Simulation summary

PET-MAD-S 1.6 (machine-learned potential) run on C₂GePTi₄ (P6̄m2), uniaxial strain ε = -0.5% along [112̄0] finished: volume = 12.9 Å³ per atom
DFT (r2SCAN) run on C₂Pd₅Pt (C2) finished: volume = 13.2 Å³ per atom